Simulation summary

1. F-loss channel forming HfF3(CO)⁻ in DEA to gaseous HfF4(CO): B2GP-PLYP-D3(BJ)//ωB97X-D3(BJ) (remark: not checked against measurements) thermochemical threshold Eth(0 K) 5.16 eV
2. ferroelectric orthorhombic HfO2, substitutional C on the O site complexed with an O vacancy defect, ground-state structure at each charge state q: DFT (r2SCAN) (remark: not checked against measurements) V_rel (q = -2, EF = VBM) 5.9 Å³, charge-state -2 relaxation volume, Fermi level pinned to the conduction band edge 2.3 Å³, biaxial strain coefficient of the formation energy ((001) plane, tensile strain positive) in charge state -2, Fermi energy at the valence-band maximum -137 meV/%, linear coefficient of E_f(ε) for uniaxial stress in the [100] direction, ε > 0 in tension, charge state -2, εF at the VBM 3 meV/%
3. AlN(0001), with NH2 on three in four of the top Al atoms and NH3 on the rest, methoxo(methyl)bis(methylcyclopentadienyl)hafnium adsorbed, 1.00 nm² cell, gas at 10 Pa: transition-state theory on ωB97M-V//r2SCAN+rVV10 (remark: not checked against measurements; the polar slab has an unscreened field) log10(equilibrium coverage) of the molecularly adsorbed species at 250 °C, as a fraction of sites and with reactions neglected -6.0
4. gas-phase dissociative ionization e⁻ + Si(iPr)F3 → Si(iPr)F2 + F⁺ + 2 e⁻: ωB97M-V//ωB97X-D3(BJ) (remark: not checked against measurements) thermochemical threshold Eth(0 K) 24.46 eV
5. uncovered (0001) face of ruthenium, band of the symmetric C-H stretch of CH3 bonded to Si (one mode per cell) at the reacting site before the step Cl* + SiMe3* → SiMe3Cl (earlier: SiMe3Cl dissociates at its bond to Cl), lateral cell size 1.0 nm²: r2SCAN+rVV10 (remark: such values missed their lab check in r2SCAN+rVV10) harmonic frequency ω 2991 cm^-1, anharmonic frequency (Morse estimate) 2862 cm^-1, harmonic frequency with H replaced by D 2147 cm^-1
6. gas-phase dissociative attachment (e + CH2CN → CH2⁻ + CN), parent molecule: cyanomethyl radical: PBE0-D3(BJ)//ωB97X-D3(BJ) (remark: not checked against measurements) thermochemical threshold Eth(0 K) 5.59 eV
7. h-BN (P63/mmc), interstitial Pd, with the pure elements as reservoirs: hybrid DFT (HSE06) (remark: a lower state may be missing; a hybrid suits this metal reservoir poorly; not checked against measurements) defect formation energy E^f for a mid-gap Fermi level 2.90 eV, favoured charge state with the Fermi energy at the middle of the band gap 0.00 e, formation energy at the VBM for charge state +2 1.31 eV, formation energy at the VBM for charge state +1 1.38 eV, formation energy at the VBM for charge state 0 2.90 eV, formation energy at the VBM for charge state -2 13.10 eV
8. elementary step NH3* + I* → NH2* + HI* on β-Mo2N(001) with mixed Mo/N termination: harmonic transition-state theory on optB88-vdW//rev-vdW-DF2 (remark: the same calculation in rev-vdW-DF2 missed its lab check on barriers) common logarithm of the rate constant of the back reaction in s⁻¹ per site, at 300 °C and unit coverages 10.7
9. organosilicate glass (SiCOH) with two methyl groups to three Si (modelled as Si27C18O45H54), reaction Si-O + NH3 → Si-NH2 + H-O of one molecule with one Si-O bond, mean over 3 typical bonds: r2SCAN+rVV10 (remark: barely checked against measurements; the glass is a bond-switching model; probably about 0.2 eV too low, to judge by coupled cluster on molecules) transition-state energy relative to the gas-phase molecule and pristine glass 1.66 eV, activation barrier ΔE‡ referenced to the molecule's most stable precursor state at the bond 1.95 eV
10. H solute at the Σ17 (530)[001] symmetrical tilt GB in bcc Mo, best interstitial site found, one segregated atom per 0.87 nm² of boundary plane: DFT (r2SCAN) (remark: this method missed its lab check) E_seg relative to an interstitial site in bulk Mo (negative if bound) -0.81 eV
11. gaseous MoO(acac)⁺, triplet, cation of: (acetylacetonato)oxomolybdenum: ωB97M-V//ωB97X-D3(BJ) (remark: the singlet is spin-contaminated, so the true gap may differ much) ΔE(triplet → singlet) excluding zero-point energy 0.29 eV
12. surface reaction CH3N(C)CH2(ads) + O(ads) → CH3N(C)CH(ads) + OH(ads) on Ni(111): rev-vdW-DF2 length of the breaking C-H bond in the transition state 1.39 angstrom, length of the forming H-O bond in the transition state 1.26 angstrom, absolute value of the transition-state imaginary frequency, frozen slab 1561 cm^-1, transition-state net Bader charge of the adsorbate -1.04 e, zero-point energy correction to the forward activation energy -0.18 eV
13. reaction CoH(PF3)4(g) + AlI3(g) → CoAl(s) + 4 PF3(g) + 1/2 H2(g) + 3/2 I2(g): RPBE//rev-vdW-DF2 (remark: this method missed its lab check, putting depositions too far uphill) electronic energy of reaction 3.10 eV, Gibbs free energy change at 200 °C for gaseous reactants and products each at 1 bar 0.02 eV, Gibbs free energy change at 300 °C for gaseous reactants and products each at 1 bar -0.56 eV, Gibbs free energy change at 400 °C for gaseous reactants and products each at 1 bar -1.13 eV
14. N occupying the oxygen site in amorphous 5:1:3 In-Ga-Zn oxide, site average: DFT (r2SCAN) (remark: a learned potential made the glass; not checked against measurements, and a related check on crystals missed; the sites that gave a value needn't be typical) energy of reaction of ½N2 with the oxygen vacancy of charge 0 to give a filled site of charge -1 (Fermi level at the bottom of the conduction band, negative if energetically favourable) 0.74 eV, energy of reaction of ½N2 with the oxygen vacancy of charge +2 to give a filled site of charge -1 (Fermi level at the bottom of the conduction band, negative if energetically favourable) 1.67 eV
15. third transition state in the aqueous cleavage of the Si-N bond of Si(NH2)3-NH2 (a cluster model of silicon nitride) by HF with acetic acid, 3 further explicit waters, etchant at 1 mol/L, its parts already together, associative path; at this point: Si-O forms: ωB97M-V/SMD//B3LYP-D4 Wiberg bond index of the Si–N bond to the leaving group 0.48, intrinsic atomic orbital (IAO) charge on the Si center 1.80 e, net atomic charge of the leaving N from IAO population analysis -0.77 e, Si-O WBO (bond being formed) 0.07
16. 4H-SiC (P63mc), B on Si's site, 4H polytype, charge -1, on the Si site with 4 C at 1.89 to 1.90 Å: DFT (r2SCAN) (remark: such values missed their lab check) initial-state chemical shift of the C 1s binding energy with respect to the defect-free host, averaged over 4 atoms located 1.8 Å from the center of the defect -0.58 eV
17. amorphous SiO2 surface bearing 1.4 free OH groups per square nanometer, etch step (*O)2SiF2 + HCl(g) → (*O)SiClF2 + *OH (HCl breaking the Si-O back bond; once the site has reacted with 1 HF), Si site, starting coordination 2 F (1.58, 1.58 Å) + 2 O (1.59, 1.60 Å), rupture of the 1.60 Å bond, lateral cell area 1.45 nm²: HSE06-D3(BJ)//r2SCAN+rVV10 (remark: r2SCAN+rVV10 missed its lab check on barriers; one patch of a glass that a learned potential made; one site of one small amorphous model; the surface is metastable, as it has a lower form) activation energy Ea with respect to the adsorbed reactant state 1.19 eV, transition-state energy relative to the separated reactants 0.85 eV, reverse barrier 0.70 eV, ΔE‡_overall (maximum of Ej − Ei with state j after state i) 1.19 eV
18. hydroxyl-covered (0001) face of alpha-Al2O3 bearing 15.3 bridged OH groups per square nanometre, surface O atom (bonded to 2 Al, and to Al of the adsorbate; accepting an H bond from O; 0.1 Å above the adsorbate-free surface's top heavy atom) beside the adsorbed product of the step O-AlEt2* + H2O → O-AlEt(OH)* + C2H6 (earlier: AlEt3 monomer binds at O-H and loses Et as C2H6), adsorbed at a surface density of 0.73 × 10¹⁴ per cm²: r2SCAN ΔSCF on r2SCAN+rVV10 geometries (remark: its lab check passed, but had no case like this; the product may have lower forms) binding energy Eb of the oxygen 1s level with respect to the vacuum level of the surface without adsorbates (calibrated to one measured line) 534.15 eV, binding energy offset of the oxygen 1s photoemission peak from the substrate's own peak -0.09 eV, initial-state component of the O 1s binding energy shift with respect to the substrate line -0.44 eV, final-state contribution to the O 1s core-level shift relative to the substrate peak 0.35 eV
19. amorphous In-Ga-Zn oxide (In:Ga:Zn = 1:1:4), O vacancy (charge +1; the missing O was bonded to 4 Zn; nearest metals Zn at 1.8 Å, Zn at 1.9 Å, Zn at 2.0 Å, Zn at 3.0 Å and Zn at 3.3 Å): hybrid DFT (HSE06) (remark: not checked against measurements; a learned potential made the glass; it may ionize in a larger cell) energy of charge state q minus the mean energy of states q−1 and q+1 (q is never stable when positive) 0.21 eV
20. gas-phase reaction Hf(OMe)3(OtBu) → Hf(OMe)3 + OtBu: a collision-limit estimate on PBE0-D3(BJ) (remark: not checked against measurements) log10 of an upper bound on the high-pressure rate constant in s⁻¹ at 200 °C -31.2, log10 of an upper bound on the high-pressure rate constant in s⁻¹ at 300 °C -22.0, log10 of an upper bound on the high-pressure rate constant in s⁻¹ at 400 °C -15.5
21. an interstitial N2 molecule in amorphous InGaZnO4 of low density (4.75 g/cm³), at a site beside a void where it rests at charge 0 as an N2 molecule, with N bonded to no metal, and N bonded to no metal, Fermi level at the conduction band minimum, against N2 gas: HISS (remark: a learned potential made the glass; not checked against measurements; without dispersion; one site in one model) formation energy of the defect in the 0 charge state -0.06 eV
22. β-Ga2O3 (C2/m), N on O's site, charge +2, spin 1/2, on the O site with 3 Ga at a mean 1.91 Å, about C1 symmetry, nucleus: Ga with 5 O at 1.90 to 2.00 Å, 2.98 Å from the atom with the most spin: DD-PBE0 on HSE06 geometries ⁶⁹Ga quadrupole coupling constant 29.2 MHz, site spin magnetisation (Voronoi-cell integration) 0.006 electrons
23. gaseous Te(NH2)2, name: diamidotellurium: binary-encounter-Bethe (BEB) theory on Hartree-Fock orbitals with an ωB97M-V threshold (remark: not checked against measurements) electron-impact total ionization cross section (TICS) at 10 eV 0.551 Å², electron-impact total ionization cross section (TICS) at 12 eV 1.29 Å², electron-impact total ionization cross section (TICS) at 15 eV 2.72 Å², electron-impact total ionization cross section (TICS) at 20 eV 4.84 Å², electron-impact total ionization cross section (TICS) at 30 eV 7.71 Å², electron-impact total ionization cross section (TICS) at 50 eV 9.80 Å²
24. HfOF2 (amorphous), reaction Hf* + 4 F* + 3 SiBr4(g) → Hf vacancy + HfFBr3(g) + 3 SiFBr3(g) at a top Hf atom (originally bonded to 6 F), lateral cell area of 1.39 nm²: RPBE//r2SCAN+rVV10 (remark: r2SCAN+rVV10 missed its lab check on which materials etch; one site of one small amorphous model) energy of the overall reaction per atom removed 0.08 eV
25. I8 Nb3 (R-3m, rhombohedral): r2SCAN+rVV10//rev-vdW-DF2 (remark: open d shells are described poorly without a U; only collinear orders in a small cell were searched) total magnetic moment per formula unit 0.00 Bohr magnetons, largest atomic magnetic moment 0.20 Bohr magnetons
26. non-polar Pbcn phase of HfO2 with 12.5% of the cations replaced by In and 3.12% of the O sites vacant for charge compensation, stress-free, Hf28In4O62 SQS supercell, one configuration: r2SCAN+rVV10 average Bader charge per In atom 1.98 e, average Bader charge per Hf atom 2.73 e, average Bader charge per O atom -1.36 e
27. polar orthorhombic (Pca21) Hf0.5Zr0.5O2 with La on 3.12% of the cation sites and Ta on 3.12% of the cation sites, stress-free, Hf15Zr15LaTaO64 SQS supercell, one configuration: r2SCAN+rVV10 (remark: not checked against measurements) a-axis length 5.263 angstrom, cell parameter b 5.058 angstrom, c-axis lattice parameter 5.080 angstrom
28. dissociation of adsorbed CH3N into adsorbed CH3 and N on Rh(111): non-spin-polarized r2SCAN+rVV10//rev-vdW-DF2 in VASP (remark: the same calculation in rev-vdW-DF2 missed its lab check; these minima needn't be the lowest) Ea (forward, from the last local minimum before the TS) 1.515 eV, activation energy for the back reaction from the local minimum just after the saddle point 1.172 eV
29. clean Ag(111) surface after uptake of 13.9 Cl atoms/nm², lateral cell area of 0.86 nm²: r2SCAN+rVV10 (remark: a rebuilt layer, which a real surface needn't reach; from a provisional projection) baseline mean ICOHP per surviving Ag–Ag back bond, prior to modification, surface Ag that goes on to bond 1 added Cl -0.61 eV, mean ICOHP of the intact Ag–Ag back bonds after modification, for surface Ag bonded to 1 added Cl -0.60 eV
30. Mn substituting for Al at the metastable form of the coincidence interface of RuAl(110) with O-terminated α-quartz SiO2(0001), interfacial solute density of one atom per 1.26 nm², 10:6 surface cells in coincidence at 0°, SiO2 side strained by 1.1% and -1%: DFT (r2SCAN) (remark: this method missed its lab check; an idealized interface, with no sites tried inside the SiO2; the partner has distorted; the clean interface may be only metastable; the host has moments that may be an artifact; the interface was relaxed in a higher electronic state; the conductor would break within itself first; the fracture surfaces are metastable; the bare oxygen-rich face may have a lower form) Rice-Wang change in work of separation per solute atom, solute on the RuAl fracture surface (negative if embrittling) -0.35 eV, segregation-induced change in W_sep per unit area (solute staying on the RuAl fracture surface) -0.04 J m-2
31. reaction Sc(cyclo[CCHCHCHCH])* → Sc* + cyclo[CCHCHCHCH]* on Al/Sc-terminated Al3Sc(111) precovered with 13.8 Al per nm², simulation cell of 1.16 nm² in the surface plane: r2SCAN+rVV10//rev-vdW-DF2 (remark: the same calculation in rev-vdW-DF2 missed its lab check on clean surfaces' barriers; DFT didn't follow the whole path) reverse barrier height, Eb,rev, from products at infinite separation on the surface 0.34 eV, ΔETS relative to the clean surface (gas-phase reference for both) 0.75 eV
32. Zr3Cu4Si4 (Immm), r2SCAN structure, axes a < b < c: DFT (r2SCAN) areal ballistic conductance for transport normal to the (001) plane 0.394 ×10¹⁵ S/m², areal ballistic conductance for transport normal to the (100) plane 0.361 ×10¹⁵ S/m², areal ballistic conductance for transport normal to the (010) plane 0.487 ×10¹⁵ S/m², areal ballistic conductance for transport normal to the (110) plane 0.398 ×10¹⁵ S/m², areal ballistic conductance for transport normal to the (101) plane 0.359 ×10¹⁵ S/m², areal ballistic conductance for transport normal to the (011) plane 0.465 ×10¹⁵ S/m²